Hg2SnSiP4 [I-4, #82]; r²SCAN+rVV10 (remark: no self-trapped carrier was found); hole self-trapping energy 0.00 eV
La2HgSb4 (111) [P-4m2, #115]; r²SCAN+rVV10; surface energy 0.82 J/m²
Zn32O16TeSe15 (110) [I-4, #82]; DFT (r2SCAN); surface energy 0.55 J/m²
defect chalcopyrite CdAl2Te4; DFT (r2SCAN); electronic permittivity by r2SCAN 7.16